First-principles data

Pbcn Hf<sub>0.5</sub>Zr<sub>0.5</sub>O<sub>2</sub> (111) slab in vacuum (5 cation layers), indexed with a = 4.9 Å, b = 5.7 Å, c = 5.2 Å, alternating Hf/Zr planes, +3% in-plane biaxial strain, unpassivated | r²SCAN+rVV10 (remark: not checked against measurements; it may have no barrier to the lower form; only metastable; the k-mesh can miss a band edge) | electron affinity from the bulk CBM at the positive polar surface: 2.57 eV | electron affinity from the bulk CBM at the negative polar surface: 2.67 eV
clean (0001) facet of Ru, reaction [C6H17N2Si]* + HfI4 → I* + [C6H17N2Si]HfI3* at a full inhibitor layer of bis(dimethylamino)dimethylsilane (bound by SiMe2(NMe2)2 → SiC6H17N2* + ½ H2; 1.9 per nm²), 1.57 nm² supercell | r²SCAN+rVV10 (remark: an unconfirmed saddle) | Bader charge of the reacting Ru atom at the transition state: -0.07 e | Bader charge of the reacting N atom at the transition state: -1.47 e | Bader charge of the reacting Hf atom at the transition state: 1.99 e | Bader charge of the reacting I atom at the transition state: -0.47 e
reaction Rh(acac)(cod)* → Rh(CH3C(O)CHC(CH2)O)(cod)* + H* on Rh(111) precovered with 5.1 H per nm², 1.57 nm² cell, acac: acetylacetonate, cod: 1,5-cyclooctadiene | harmonic transition-state theory on RPBE//rev-vdW-DF2 (remark: any barrier to entering the layer is left out; may be too fast, as any rise to the separated fragments isn't counted) | log10(reaction probability per collision from the gas) at 300 °C, site blocking by the layer ignored: -16.9
subsurface B interstitial at the Al-terminated Al<sub>3</sub>Ta(110) surface, B areal density 1.4 nm⁻², energetically preferred site between 2.15 and 5 Å deep | rev-vdW-DF2 | h_B above the clean-surface top atomic plane: -5.26 angstrom | B–Al nearest-neighbour distance: 2.03 angstrom | B–Ta nearest-neighbour distance: 2.10 angstrom | Bader net atomic charge Q(B): -2.82 e
a-In–Ga–Zn–O with cation ratio In:Ga:Zn = 2:1:3, Zn atom (bonded to 4 O; to 5 O without the defect; 3.01 Å from the defect) at interstitial H (charge -1; as a hydroxyl; nearest metals Zn at 2.5 Å, Zn at 2.6 Å, In at 2.7 Å, In at 2.9 Å and Zn at 2.9 Å) | HSE06 on r²SCAN geometries (remark: such values missed their lab check; a learned potential made the glass; it may ionize in a larger cell; metals trap two of the electrons, and in HSE06 such forms are almost never as stable as charge +1) | QCC C_Q for Zn-67: -25.8 MHz
pair of W(110) electrodes separated by amorphous HfO<sub>2</sub>, O atom (bonded to 2 Hf at 2.03 to 2.16 Å and 2 W at 2.17 Å; 1.6 Å into the amorphous HfO2 from the electrode's outer plane) in a stack | r2SCAN (remark: one small model of the interface; the stack has a lower, rebuilt form) | Bader atomic charge Q<sub>B</sub>(O) in the electronic ground state: -1.30 e | number of electrons gained by the core-ionized atom in bands within ~1 eV of E<sub>F</sub>: -0.06
substitutional Ru on one Si site 0.4 Å below the Si-terminated ZrSi<sub>2</sub>(021) surface, axes c < a < b, Ru relaxes off the site | rev-vdW-DF2 (remark: this method missed its lab check on pure metals) | formation energy of substitutional Ru on the Si site (referenced to the elemental solids): -0.14 eV | impurity segregation energy, E(this site) − E(same site type 5.3 Å deep): -1.36 eV
gaseous SiCl3(NHtBu) | PBE0-D3(BJ) | molecular dipole: 2.92 D | orbital energy of the HOMO: -7.56 eV | calculated ΔE<sub>HOMO</sub>-LUMO: 7.13 eV | ZPE correction to the electronic energy: 379.9 kJ/mol | standard molar entropy at 298 K: 458 J/(mol K) | strongest IR band position (harmonic): 585 cm^-1
amorphous InGaZnO4, O atom (neighbours Ga at 1.91 Å (which has 4 O), In at 2.21 Å (4 O), In at 2.33 Å (6 O), In at 2.42 Å (6 O); 1.95 Å from the defect) at an O vacancy (charge +2; the missing O was bonded to 3 In and 1 Zn; nearest metals In at 2.2 Å, Zn at 2.3 Å, In at 2.4 Å, In at 2.6 Å and Ga at 3.1 Å) | r²SCAN ΔSCF (remark: not checked against measurements; a learned potential made the glass; without the cell's charged background, about 0.2 eV higher per unit of positive charge) | E<sub>B</sub>(O 1s) − ⟨E<sub>B</sub>(O 1s, defect-free film)⟩: 0.73 eV
Gd- and Ta-codoped o-Hf<sub>0.5</sub>Zr<sub>0.5</sub>O<sub>2</sub> (Pca2₁), Gd at 6.25% and Ta at 6.25% of the cation sublattice, zero stress, single Hf<sub>14</sub>Zr<sub>14</sub>Gd<sub>2</sub>Ta<sub>2</sub>O<sub>64</sub> SQS, single domain, axis 1 ∥ long axis, axis 3 ∥ P (fluorite reference) | LDA (remark: not checked against measurements) | elastic stiffness coefficient c44 (Voigt notation): 88 GPa | elastic stiffness coefficient c55 (Voigt notation): 93 GPa | elastic stiffness coefficient c66 (Voigt notation): 133 GPa
elementary step MoN(CO)₂* → Mo(CO)₂* + N* over Mo/N-terminated β-Mo₂N(001) | harmonic transition-state theory on rev-vdW-DF2 (remark: this method missed its lab check on barriers; the barrier may be far too high, as the path may not begin at the reactant's lowest pose) | log10 of the rate constant of the forward reaction in s⁻¹ at 200 °C: 4.8 | log10 of the rate constant of the forward reaction in s⁻¹ at 300 °C: 6.3 | log10 of the rate constant of the forward reaction in s⁻¹ at 400 °C: 7.2
gas-phase dissociative electron attachment e⁻ + SiMe2(OSiMe3) → SiMe2 + OSiMe3⁻ | ωB97M-V//ωB97X-D3(BJ) (remark: not checked against measurements) | thermochemical threshold E<sub>th</sub>(0 K): 1.52 eV
unpassivated clean InP(110) surface, reaction Ga (adatom) + In (top layer) → Ga (top layer) + In (adatom) (an adatom's exchange into the top layer), 1.47 nm² surface cell | RPBE//r²SCAN+rVV10 (remark: not checked against measurements) | energy of reaction: -0.47 eV | ΔE<sub>r</sub> to the product at the lowest-energy site found: -0.57 eV
ML GeSe (structure type: SnS), at +4% biaxial strain, in a form with the cell's two metals shifted opposite ways, on the polar form's lattice | r2SCAN (remark: not checked against measurements) | total-energy difference E − E(polar): 206.06 meV per 4-atom cell
pyridine adsorbed on α-quartz SiO2(0001) with 9.7 geminal silanols per nm², coverage 0.70 per nm², intact | RPA@PBEsol//r²SCAN+rVV10 (remark: the same calculation in CCSD(T)-corrected RPA+rSE missed its lab check) | adsorption energy E<sub>ads</sub> (negative = exothermic): -0.49 eV
a-In–Ga–Zn–O with cation ratio In:Ga:Zn = 3:1:1, O atom (bonded to 2 In and 1 Ga; 3.00 Å from the defect) at an O vacancy (charge +2; the missing O was bonded to 3 In; nearest metals In at 2.6 Å, In at 2.6 Å, In at 2.7 Å, In at 3.1 Å and In at 3.5 Å) | LAK on r²SCAN geometries (remark: such values missed their lab check; a learned potential made the glass) | ¹⁷O quadrupole coupling constant (C_Q): 4.17 MHz
gaseous CHF2Cl, name: chlorodifluoromethane | r²SCAN-D4//ωB97X-D3(BJ) (remark: this method's mean absolute error is over its lab check's limit) | IE_v: 12.28 eV
silicon (Fd-3m, #227), ordered alloy with Mg substituting for 1 of 16 Si atoms, neutral Si<sub>15</sub>Mg supercell, space group F-43m, (111)[11-2] shear, all other stress components relaxed | HSE06 on r²SCAN geometries (remark: on a coarse k-mesh that may miss the band edges) | E<sub>g</sub> at the highest stress reached in r2SCAN (highest filled to lowest empty state, 0 if the impurity supplies carriers): 0.00 eV
aqueous conversion of [Ca(NO3)(H2O)6]⁺ (distorted dodecahedral, singlet, ligand bound by 2 O) to [Ca(NO3)(H2O)7]⁺ (dodecahedral, singlet, ligand bound by 1 O), balanced by liquid water; ligand, in any protonation state: nitrate | PBE0-D3(BJ)/SMD//B3LYP-D4 with no outer waters (remark: not checked against measurements) | standard free energy change ΔG° at 25 °C: 9.9 kJ/mol
gaseous tris(dimethylamido)aluminium (Al(NMe2)3), Al atom (bonded to 3 N), in the isolated-molecule limit | PBEsol ΔSCF on r²SCAN+rVV10 geometries (remark: its lab check passed, but lacked some of these elements; its calibration, in a metal, may not carry over) | Al 2p3/2 core-electron binding energy (CEBE) relative to vacuum after calibration to a single measured line: 78.56 eV
Ta<sub>2</sub>Be (I4/mcm, #140), J ∥ [10-1] on (111), single crystal, Fuchs-Sondheimer-type diffuse surfaces with p = 0 | r²SCAN + a Boltzmann size-effect model (remark: not checked against measurements; its bulk resistivity comes from a calculation that missed its lab check) | resistivity at 295 K for a film thickness of 5 nm: 43.9 micro-ohm cm | resistivity at 295 K for a film thickness of 10 nm: 37.0 micro-ohm cm | resistivity at 295 K for a film thickness of 20 nm: 33.7 micro-ohm cm
S substituting for Mo at the coincidence interface of tetragonal MoSi2(110) with Ti(0001), one solute atom per 0.71 nm², matched at 4:9 surface cells, rotated by 0.1°, Ti strained by 2.8% and 2.5% | RPBE (remark: not checked against measurements; an idealized interface, with no sites tried inside the Ti) | segregation energy at the most stable site, relative to a substitutional site in bulk MoSi<sub>2</sub> (negative = favorable segregation): -3.98 eV
a (001) superlattice of rutile TiO2 and SiO2, 3 and 1 cation planes in turn, stress-free, space group Amm2, the ideal rutile cell's axes a ≤ b | PBEsol (remark: the same calculation in PBEsol on the r2SCAN+rVV10 structure missed its lab check) | a-axis high-frequency permittivity ε<sub>∞</sub>: 6.12 | clamped-ion permittivity along the b axis: 6.12 | electronic (ion-clamped) permittivity along c: 7.42
gas-phase dissociation i-C3F7I⁻ → i-C3F7 + I⁻, parent molecule: heptafluoro-2-iodopropane | ωB97M-V//ωB97X-D3(BJ) (remark: not checked against measurements) | dissociation energy at 0 K: 0.94 eV
La3Se4 (I-43d), r2SCAN structure | HSE06 (remark: without dispersion, so weakly bound layers or chains may lie too far apart) | average Fermi velocity: 2.80 ×10⁵ m/s
the reaction CH3NHCHCH2* → CH3NHCHCH* + H* on Co/Si-terminated CoSi(100) | RPBE//rev-vdW-DF2 (remark: not checked against measurements) | reaction energy relative to isolated adsorbed species, without coadsorbate interactions: 0.35 eV
amorphous Ga-Zn oxide (Ga:Zn = 1:1), Zn atom (bonded to 5 O at 1.94 to 2.33 Å), defect-free, quenched sample 2 | r2SCAN (remark: such values missed their lab check; a learned potential made the glass) | QCC C_Q for Zn-67: 34.7 MHz | electric-field-gradient (EFG) asymmetry η: 0.54
H at the Σ3 (112)[1-10] symmetric tilt grain boundary in fcc Cu, one solute atom per 0.63 nm² | r2SCAN (remark: this method missed its lab check) | segregation energy at the most stable site, relative to an interstitial site in bulk Cu (negative = favorable segregation): -0.07 eV
a-In–Ga–Zn–O with cation ratio In:Ga:Zn = 2:1:2, In atom (neighbours O at 2.07, 2.15, 2.21, 2.23, 2.23 and 2.25 Å; nearest metal Zn at 3.02 Å; 4.19 Å from the defect) at interstitial H (charge 0; as H on metal; nearest metals Zn at 1.7 Å, Zn at 2.8 Å, Ga at 2.9 Å, In at 3.2 Å and In at 3.3 Å) | r2SCAN (remark: a learned potential made the glass; the structure isn't a minimum in HSE06; this method's Ga and In couplings were 30 to 70% too small in two measured radicals; the isotropic part lacks core polarization; this form is never the stable one in HSE06) | isotropic hyperfine interaction with the indium-115 nucleus: -30.4 MHz | smallest-magnitude principal value of the ¹¹⁵In hyperfine tensor: -28.3 MHz | middle eigenvalue of the In-115 hyperfine matrix (ordered by magnitude): -31.1 MHz | ¹¹⁵In HFCC (largest-magnitude principal component): -31.7 MHz
gaseous Cu(acac)(CNMe), name: (acetylacetonato)(methyl isocyanide)copper | r²SCAN-D4//ωB97X-D3(BJ) (remark: not checked against measurements; the ion is at best metastable; a dipole-bound anion wouldn't show in this basis) | adiabatic electron affinity (EA_a): 0.12 eV
hydroxylated (0001) surface of α-Al<sub>2</sub>O<sub>3</sub> with a bridging OH density of 15.3 nm⁻², reaction O-H* + B2H6 → O-B2H5* + H2 (first ligand exchange), 1.37 nm² surface cell | rev-vdW-DF2//r²SCAN+rVV10 (remark: not checked against measurements; other bonds change too) | net reaction energy including product desorption, from separated reactants to separated products: 0.86 eV | reaction energy ΔE, separated reactants → adsorbed products (before desorption): 0.75 eV | desorption energy of the gaseous product: 0.11 eV
gas-phase dissociative electron attachment e⁻ + InCl3(NMe3) → InCl2(NMe3) + Cl⁻ | ωB97M-V//ωB97X-D3(BJ) (remark: not checked against measurements) | thermochemical threshold E<sub>th</sub>(0 K): 0.53 eV